Simulation summary

Task: estimate the a collision-limit estimate on CCSD(T)//PBE0-D3(BJ) with Lindemann falloff result for the gas-phase reaction CH3CHCO → CH3CH + CO (remark: not checked against measurements; the products need a change of spin).
Answer: log₁₀ kub (s⁻¹), upper bound at T = 300 °C and p(N2) = 100 Pa -10.2

Q: What does PBEsol on r²SCAN+rVV10 geometries give for a LaNiO3/t-BaTiO3 (P4mm)/LaNiO3 (001) junction with LaO-terminated electrodes at zero bias (short circuit) (film: 17 cation layers, termination: TiO2, electrodes: LaNiO3 (cubic perovskite) strained to the film, model: abrupt single-domain) (remark: not checked against measurements; carriers spilled into the film in r2SCAN+rVV10, so barriers and fields reflect a pinned band edge, not the interface)?
A: The Ez in the film (+z along the out-of-plane polarization) is -2.6 MV/cm.

Q: What does TASK give for an O vacancy near the interface of amorphous HfO2 on amorphous InGaZn4O7 (1.0 Å into the amorphous HfO2 from interface 1, at a site bonded to 2 Hf + 1 Zn) (remark: one site in one model; a metastable level in HSE06; a charge may be bound only by the small cell; the same calculation in HSE06 missed its lab check)?
A: The E(+1/0) − EV, with EV of amorphous InGaZn4O7 is 2.02 eV.

Q: What does RPBE give for In at the coincidence heterointerface formed by Ta-terminated trigonal Ta2N(0001) and Cu(111) (areal solute density 1/0.72 nm⁻², commensurate 13:9 surface cells, θ = 13.9°, ε(Ta2N) = -1.2%, -1.2%) (remark: not checked against measurements; an idealized interface, with no sites tried inside the Ta2N)?
A: The impurity segregation energy from substitutional solution in bulk copper, energetically most favourable site (negative if bound) is -0.32 eV.

Task: estimate the r²SCAN+rVV10 result for tetragonal P42/nmc Hf0.5Zr0.5O2 with Sn substituting 6.25% of the cations (stress-free, Hf15Zr15Sn2O64 SQS supercell, one configuration) (remark: this method missed its lab check; functionals disagree widely).
Answer: mean strain-clamped static permittivity, electronic plus ionic 72.1, smallest principal component of the clamped static dielectric tensor 17.8, ε2^S (static, ε1^S ≤ ε2^S ≤ ε3^S, principal values) 79.1 and largest principal static dielectric constant at fixed strain 119.3

Task: estimate the LAK on r²SCAN geometries result for an O atom (bonded to 3 Ga; 2.50 Å from the defect) at an O vacancy holding two H (charge +2; as one H on metal and a hydroxyl; the missing O was bonded to 4 Ga; nearest metals Ga at 1.8 Å, Ga at 2.1 Å, Ga at 2.2 Å, Ga at 2.4 Å and Ga at 3.3 Å) in amorphous Ga2O3 (remark: such values missed their lab check; a learned potential made the glass).
Answer: oxygen-17 quadrupolar coupling C_Q -4.56 MHz

Q: What does PBEsol ΔSCF on HSE06 geometries give for an Al atom (bonded to 4 O at 1.71 to 1.82 Å; 2.8 Å from the defect's centre; 3.0 Å into the amorphous Al2O3 from the interface) at an O vacancy with added H (charge +1; 0.3 Å into the amorphous Al2O3 from the interface) in a stack of all-amorphous Al2O3-on-SiO2 stack (remark: atoms' shifts narrowly missed their lab check; one small model of the interface; includes a wider rearrangement of the stack; the frozen core made Al's shifts 12% off in test molecules)?
A: The Al 2p chemical shift relative to the same atom in the absence of the defect is 1.26 eV, the initial-state contribution to the Al 2p core-level shift relative to the same atom without the defect is 1.32 eV and the ΔEB^final(Al 2p), screening term only, vs. the same atom without the defect is -0.06 eV.

Q: What does rev-vdW-DF2 give for SiH2CH3 on Co/Si-terminated CoSi(100)?
A: The nearest-neighbour Si_ads–Co_surf distance is 2.28 Å, the nearest-neighbour distance from adsorbate Si to surface Si is 2.81 Å, the nearest-neighbour H_ads–Co_surf distance is 1.58 Å, the adsorbate C–H bond length is 1.10 Å, the adsorbate C–Si bond length is 1.89 Å and the maximum Si-H bond length within the adsorbate is 1.75 Å.

Task: estimate the DFT-PBEsol result for a vacant Al site in IrAl (Pm-3m, #221) (remark: the same calculation in r2SCAN missed its lab check on diffusion in compounds).
Answer: migration energy barrier 2.44 eV

Task: estimate the HSE06 (partly with r²SCAN force constants) + T-matrix and Boltzmann transport result for N substituting for O in wurtzite BeO (charge 0, 1 unpaired e⁻, defect conc. 1E20/cm³) (remark: the same calculation in r2SCAN missed its lab check; leaves out scattering by the defect's spin or reorientation).
Answer: avg. phonon-defect scattering rate (ΔM only, f = 3 THz) 0.0022 ns⁻¹, avg. phonon-defect scattering rate (ΔM only, f = 4 THz) 0.0071 ns⁻¹, avg. phonon-defect scattering rate (ΔM only, f = 6 THz) 0.038 ns⁻¹, avg. phonon-defect scattering rate (ΔM only, f = 8 THz) 0.13 ns⁻¹, avg. phonon-defect scattering rate (ΔM only, f = 12 THz) 1.2 ns⁻¹ and avg. phonon-defect scattering rate (ΔM only, f = 16 THz) 1.8 ns⁻¹

Task: estimate the transition-state theory on rev-vdW-DF2//r²SCAN+rVV10 result for the reaction O-MoO2Cl* + H2O → O-MoO2(OH)* + HCl (co-reactant's ligand exchange; following O-H* + MoO2Cl2 → O-MoO2Cl* + HCl; the grafted Mo is bonded to two O of the surface) on monoclinic HfO2(-111) ALD starting surface with 2.3 terminal hydroxyls and 2.3 bridging hydroxyls (OH) per nm² (1.31 nm² supercell) (remark: r2SCAN+rVV10 missed its lab check on barriers; a higher saddle may lie on the way; the barrier may be largely the molecule's release from another site).
Answer: log10 of the gas-surface reaction rate in s⁻¹ per free site at a reactant gas pressure of 1 Torr and 300 °C -0.9, log10 of the gas-surface reaction rate in s⁻¹ per free site at a reactant gas pressure of 1 Torr and 400 °C -0.4, lg(k/s⁻¹), adsorbed state → TS, at 100 °C -7.7, lg(k/s⁻¹), adsorbed state → TS, at 200 °C -3.3, lg(k/s⁻¹), adsorbed state → TS, at 300 °C -0.4 and lg(k/s⁻¹), adsorbed state → TS, at 400 °C 1.7

Q: What does r²SCAN on HSE06 geometries give for Al on Si's site next to Ga on Si's site in diamond cubic Si (Fd-3m) (charge -1, spin 1/2, about C3v symmetry, nucleus: Si with 4 Si at 2.35 to 2.36 Å, 3.71 Å from the atom with the most spin, mean of 3 alike)?
A: The net unpaired spin inside the atomic Voronoi polyhedron is 0.032 electrons.

Task: estimate the ωB97X-D3(BJ) result for gaseous Ge(iPr)Cl3⁺ (doublet, cation of: trichloro(isopropyl)germane).
Answer: ZPVE 2.623 eV

Task: estimate the hybrid DFT (HSE06) result for interstitial K (K(i)) diffusion in monoclinic ZrO2 (path: the lowest for long-range travel along one line, charge +1) (remark: not checked against measurements).
Answer: migration energy barrier 2.07 eV

Task: estimate the hybrid DFT (HSE06) result for a vacant Al site in corundum (Al2O3) (total magnetic moment 1 μB for q = -2 and 0 μB for q = -3) (remark: the carrier changes its orbital on the way; from an extrapolated curve; such barriers missed their lab check, and real ones can be far lower).
Answer: Eb,p (classical, CC diagram, q = -3 before capture) 0.14 eV

Task: estimate the r²SCAN+rVV10 result for AlN(0001) with NH2 on three of every four top Al atoms and NH3 on the fourth, with adsorbed HCl (coverage 1.00 per nm², reacted: split into Cl (unbound) and H (on N), 1 Cl-H bond opened) (remark: not checked against measurements; the slab has an unscreened polarization field; other products may be lower).
Answer: reaction energy for chemisorption from the gas, with reaction at the surface (negative = exothermic) -1.20 eV